DFT results

When Rb2K2HgAs2 in R-3m, No. 166 is calculated with r2SCAN+rVV10, the nearest-neighbour bond length d(Hg–As) is 2.48 angstrom, the nearest-neighbour bond length d(Rb–As) is 3.45 angstrom and the nearest-neighbour bond length d(K–As) is 3.48 angstrom.
We ran r2SCAN on Ba2MgAg6In in C2/m, No. 12 and found that its width of the hyperbolic region is 0.00 eV and its average interband contribution to Im(ε) in the 800–2500 nm range is 42.
When SrNiRh2Ga4 in R-3m is calculated with r2SCAN, the L* is 77, the redness (a*) is 6, the color parameter b* is 8 and the C*ab is 10.
When Ca2MgZn16 in R3m is calculated with r2SCAN, the average net Bader charge per Ca atom is 1.35 e, the average net Bader charge per Mg atom is 1.52 e and the average net Bader charge per Zn atom is -0.26 e.
When Y3Ni3Ga in Cmcm is calculated with r2SCAN, the shortest Ni–Ni distance is 2.45 angstrom, the nearest-neighbour bond length d(Ni–Ga) is 2.47 angstrom and the nearest-neighbour bond length d(Y–Ni) is 2.84 angstrom.
When SrMn2Sb2 in P-3m1, No. 164 is calculated with HSE06, the calculated bandgap energy is 0.87 eV.
When skippenite (Bi2TeSe2) in R-3m is calculated with r2SCAN+rVV10, the second-order elastic constant C11 is 78.5 GPa, the second-order elastic constant C12 is 24.2 GPa, the second-order elastic constant C13 is 19.9 GPa, the second-order elastic constant C33 is 34.8 GPa, the second-order elastic constant C44 is 20.5 GPa and the second-order elastic constant C14 is -10.5 GPa.
We ran r2SCAN on VRh4Zn3 in R-3m and found that its L* is 83, its redness (a*) is 2, its color parameter b* is -2 and its C*ab is 2.